Calculated properties

Calculations on monoclinic Ag₃PuBr₇ (Cm) with r²SCAN+rVV10 yield a conduction-band density-of-states effective mass of 12 m_0, a conduction-band effective DOS at room temperature of 1.1e+21 cm^-3, an energy separation to the next conduction band of the same spin of 0.14 eV, an effective mass of holes of 3.1 m_0, a density of states effective mass of holes of 5.5 m_0 and a valence-band effective DOS at room temperature of 3.3e+20 cm^-3.